formula	space group	case	functional	remark	result
Cu2O	Pn-3m	N migration by the interstitial mechanism, path: the lowest for long-range travel, charge +1	DFT-HSE06	not checked against measurements	Em 1.15 eV
TiSi2	Cmcm	Sc migration by the vacancy mechanism, on Ti's site, paired with a vacancy of Ti, axes a < c < b	PBEsol on r²SCAN geometries	not checked against measurements; an upper bound; activation energies built on it missed their lab check	migration energy along [001] 5.05 eV; upper estimate of the hopping barrier for two-dimensional migration within the (010) plane 5.82 eV; upper bound on the migration barrier for three-dimensional diffusion 6.86 eV; energy of the highest solute–vacancy exchange transition state above the lowest-energy solute–vacancy pair 4.45 eV
TiSi	Pnma	vacancy-mediated migration of Cd, Si-site substitution plus Si vacancy, b < c < a cell convention	RPBE on r²SCAN geometries	not checked against measurements; an upper bound; activation energies built on it missed their lab check	migration energy along [100] 2.94 eV; upper bound on the migration barrier for three-dimensional diffusion 3.28 eV; energy of the highest solute–vacancy exchange transition state above the lowest-energy solute–vacancy pair 2.42 eV
RhSi	Pnma	interstitial Pd (Pd_{i}) diffusion, lattice parameters b < a < c	DFT-r2SCAN	not checked against measurements	migration energy along [010] 0.61 eV; migration energy for three-dimensional diffusion 1.77 eV; highest saddle-point energy along the Pd diffusion path relative to bulk Pd 3.50 eV; ΔE (true interstitial − most stable form, on a host atom's site) 0.19 eV; activation energy for migration as a true interstitial, with no stop on a host atom's site 1.54 eV